Simulation summary

## free-standing HfO2 slab (parent phase: monoclinic P21/c, orientation: (001), cation layers: 6), 1 O adsorbed as peroxide per 26 Å² cell on each surface
r2SCAN on r2SCAN+rVV10 geometries results
remark: not checked against measurements
surface energy per unit area (mean of both faces, relative to the crystal and free O2 at 0 K): 1.84 J m-2
energy measured from the monoclinic (P21/c) bulk and a reservoir of free O2 at 0 K: 505.8 meV per cation
adsorption energy per O atom as peroxide, relative to the bare film and O2 (negative if favorable): 0.127 eV
vacuum-level difference ΔE_vac between the two sides (absolute value): 0.00 eV

## Ca/Si co-doped zinc-blende GaN (12.5% Ca and 12.5% Si, as fractions of cation sites), fully relaxed, single Ga36Ca6Si6N48 SQS
PBEsol results
remark: not checked against measurements
lattice parameter a: 4.540 Å

## thermal atomic layer deposition of Al3Ti on the aluminum-terminated (110) surface of Al3Ti from Ti(N(CH3)2)4, AlCl3 and H2 pulsed in that order, doses: 10 Pa for 2 s then 100 Pa for 10 s then 100 Pa for 10 s, with 5 s purges
a mean-field microkinetic model on r2SCAN+rVV10//rev-vdW-DF2 (worse than guessing on published processes) results
remark: this model missed its lab check; the model has no sink for the precursor's carbon, so any that stays limits growth; saturation is unsure, as dense layers rebuild the surface; no growth of Al3Ti, with solid TiC favoured; that may be false, as this functional puts deposition too far uphill; not yet steady
net growth per cycle (GPC) of Al at 200 °C: 0.0054 atoms/nm²
net growth per cycle (GPC) of Ti at 200 °C: 0.00 atoms/nm²
net growth per cycle (GPC) of Al at 300 °C: 0.00 atoms/nm²
net growth per cycle (GPC) of Ti at 300 °C: 0.00 atoms/nm²

## hydroxylated α-cristobalite SiO2(101) (single silanols, 4.9 OH/nm²), reaction O-AlMe(OiPr)* + NH2 → O-Al(OiPr)(CH2)* + NH3 (hydrogen abstraction by a radical; following O-H* + AlMe2(OiPr) → O-AlMe(OiPr)* + CH4; the grafted Al is bonded to one O and one OH of the surface), computational cell spanning 1.63 nm^2
r2SCAN+rVV10 results
saddle-point distance R(N···H) of the bond formed in the reaction: 1.36 Å
TS bond length of the scissile C-H bond: 1.26 Å
TS imaginary frequency (lower bound): 1192 cm^-1

## GaAs(100)-(2×2), ending in As dimers with one H each, etch step *AsH + HBr(g) → Br (on 2 Ga) + *AsH-H (HBr splitting its H-Br bond), in-plane supercell area: 1.28 nm2
RPBE//r2SCAN+rVV10 results
remark: not checked against measurements
activation energy from the adsorbed state: 0.73 eV
apparent activation barrier relative to the separated reactants: 0.82 eV
reverse barrier: 1.32 eV
overall activation energy, taken as the largest climb from any state to a later one: 0.82 eV

## C2H4* → CH2CH* + H* on the Mo/Si-terminated (110) surface of tetragonal MoSi2
harmonic transition-state theory on r2SCAN+rVV10//rev-vdW-DF2 results
remark: the same calculation in rev-vdW-DF2 missed its lab check on barriers
base-10 logarithm of the forward reaction rate constant in s⁻¹ at 200 °C: 7.4
base-10 logarithm of the forward reaction rate constant in s⁻¹ at 300 °C: 8.5
base-10 logarithm of the forward reaction rate constant in s⁻¹ at 400 °C: 9.2
300 °C reverse rate constant per site at unit coverages, log10(k/s⁻¹): 10.0
log10 of the reaction probability per gas-surface collision at 300 °C: 0.0

## gas-phase dissociation WF6(PMe3)⁻ (in loosely held pieces) → WF6⁻ + PMe3
ωB97M-V//ωB97X-D3(BJ) results
remark: not checked against measurements
D(0 K): 0.30 eV

## the reactant complex of the gas-phase ligand exchange Pt(MeCp)(CH3)3 + AlCl3 → Pt(CH3)3Cl + Al(MeCp)Cl2, singlet
ωB97X-D3(BJ) results
distance between the Al and C atoms that become bonded in the reaction: 2.18 Å
aluminum-carbon bond order from Mayer analysis for the bond that the reaction forms: 0.52